DFT results

Task: estimate the r²SCAN+rVV10 result for single Mo atom on freestanding graphene with an alternating N/O-substituted divacancy of 4 rim atoms (activated state for permeation through the membrane) (remark: the spin state depends on the k-mesh).
Answer: Mo magnetic moment (Hirshfeld) 3.16 μ_B and net spin moment 4 μ_B